First-principles data

crystal; space group; case; method; remark; result
a-InGaO (In:Ga = 3:1); -; "O atom (bonded to 4 In and 1 Ga; 2.63 Å from the defect) at interstitial H (charge -1; as H on metal; nearest metals Ga at 1.7 Å, In at 1.7 Å, Ga at 2.6 Å, In at 2.9 Å and In at 3.4 Å)"; HSE06 on r2SCAN geometries; "such values missed their lab check; a learned potential made the glass; usually not the lowest form at this charge; includes a lasting rearrangement of the glass"; C_Q(¹⁷O) 1.89 MHz
single Ti atom on unsupported graphene with a six-carbon hole (one ring) functionalized with H, one per rim atom on all 6 rim atoms; -; in its adsorbed configuration; r2SCAN+rVV10; -; "Bader charge of Ti 1.04 e; m_Hirshfeld(Ti) 2.00 μB; total magnetic moment 2 μB; d_min(Ti–C) 2.24 Å"
a-InGaZnO (In:Ga:Zn = 2:1:1); -; "In atom (bonded to 6 O; 3.99 Å from the defect) at an O vacancy holding two H (charge +2; as one H on metal and a hydroxyl; the missing O was bonded to 2 In and 2 Zn; nearest metals Zn at 1.9 Å, In at 2.2 Å, In at 2.2 Å, Zn at 2.6 Å and Zn at 3.5 Å)"; r²SCAN; "not checked against measurements; a learned potential made the glass; without the cell's charged background, about 0.2 eV higher per unit of positive charge; with the core hole its sign may differ"; "In 1s BE shift (initial state only) vs. mean In BE of the defect-free film 0.15 eV; change in the atom's initial-state In 1s binding energy on introducing the defect 0.01 eV"
hafnium oxide (HfO2); Pca21; oxygen vacancy defect (Vac_O), charge -1, spin 1/2, on the O site with 4 Hf at a mean 2.18 Å, about C1 symmetry, nucleus: O with 3 Hf at 2.01 to 2.18 Å, 2.18 Å from the atom with the most spin; HSE06; the electron may be partly the host's own; "¹⁷O isotropic hyperfine coupling constant -14.0 MHz; oxygen-17 anisotropic hyperfine constant b, defined by A∥ = a + 2b -3.84 MHz; e²qQ/h for ¹⁷O 1.95 MHz; η_EFG 0.49; site spin magnetisation (Voronoi-cell integration) 0.056 electrons; Ns↑ − Ns↓ in the atom's PAW sphere 0.002 electrons"
all-amorphous Al2O3-on-InGaZnO4 stack; -; "Al atom (bonded to 3 O at 1.75 to 1.79 Å and 1 N at 1.85 Å; bonded to the added N; 3.7 Å into the amorphous Al2O3 from the interface) at an O vacancy with added N (charge -1; 2.6 Å into the amorphous Al2O3 from the interface) in a stack"; HSE06; "one small model of the interface; includes a wider rearrangement of the stack"; IAO atomic charge of aluminum in the electronic ground state 1.27 e
clean Mo(110); -; "H2 adsorbed on a full inhibitor layer of chlorotrimethylsilane (bound by SiMe3Cl → SiC3H9* + Cl*; 2.0 per nm²), 1.54 nm² periodic slab model"; r2SCAN+rVV10; -; "change in surface dipole moment per simulation cell upon adsorption (positive when its positive end faces outward) 0.00 e Å; ΔΦ -0.01 eV; zero-point energy correction to the adsorption energy 0.06 eV; adsorption entropy from harmonic vibrational frequencies at 250 °C and 1 bar -80 J/(mol K)"
fluorine interstitial in a-Ga2O3; -; fluoride site at q = -1, F–Ga bond lengths 1.95 and 1.98 Å, Fermi level at the CBM, referenced to ½F2; DD-PBE0; "a learned potential made the glass; not checked against measurements; one site in one model"; formation energy at charge -1 -4.45 eV
As_Si in the surface plane of C54-TiSi2(111) (Si termination); -; indexed with a < b < c; r2SCAN+rVV10 on rescaled rev-vdW-DF2 geometries; "the same calculation in rev-vdW-DF2 missed its lab check on pure metals; the clean surface is partly reconstructed"; "substitution energy of As for Si (As referenced to gas-phase AsH3 minus 3/2 H2, Si to solid Si) -1.32 eV; solute segregation energy (zero at the corresponding site 4.4 Å deep, negative where this site is more stable) -0.76 eV"
α-quartz silica; -; potassium interstitial (K_i), total magnetic moment 1 μB for q = 0 and 0 μB for q = -1, metastable configuration at q = -1; HSE06; one charge is never the lowest (negative U); "(0/−) level relative to the valence band maximum 7.04 eV; (0/−) level's depth below the conduction band minimum 0.78 eV"
gaseous SbH2(NMe2); -; name: (dimethylamido)dihydridoantimony; CCSD(T)//ωB97X-D3(BJ); "not checked against measurements; the ion is at best metastable"; "adiabatic electron affinity Eea -0.19 eV; vertical detachment energy of the anion 0.89 eV"
Ti(CH3)* + CH2* formation from Ti(CH2)(CH3)* on the (210) plane of TiSi with a terminating Si layer (unit cell edges b < c < a); -; -; optB88-vdW//rev-vdW-DF2; this method puts whole depositions too far uphill; reaction energy relative to isolated adsorbed species, without coadsorbate interactions 0.43 eV
lone Cu ad-atom directly on TaC(100), with no layer in between; -; -; r2SCAN+rVV10; this method missed its lab check on barriers; Ed (hopping, easiest direction) 0.214 eV